formula	space group	system	theory	remark	direct multiphonon capture cross-section at 300 K (electron capture at charge +2) [cm²]	direct multiphonon capture cross-section at 150 K (electron capture at charge +2) [cm²]	direct multiphonon capture cross-section at 450 K (electron capture at charge +2) [cm²]	direct multiphonon capture coefficient at 300 K (electron capture at charge +2) [cm³/s]	activation energy of the capture cross-section near 300 K (electron capture at charge +2) [eV]
monoclinic HfO₂	P2₁/c	complex of a Sn-for-Hf substitution and the O vacancy (SnHf–VO), O site in a shell of 3 Hf, mean radius 2.08 Å, charge states +2 and +1 with net moments of 0 μB and 1 μB respectively, the +2 state being metastable	HSE06 + one-dimensional multiphonon theory	one charge is never the lowest (negative U); from an extrapolated curve; other routes probably dominate; depends on where the coupling is taken; such values missed their lab check badly, and real capture can be far faster	5e-18	2.1e-18	1.2e-17	4.6e-11	0.05